Simulation summary

When hexagonal GaInSe₃ in #169 is calculated with r2SCAN, the magnetic moment is 0.00 μB per atom.
We ran r²SCAN+rVV10 on rhombohedral Ca₂NCl in #166 and found that its magnetic moment is 0.00 μB per atom.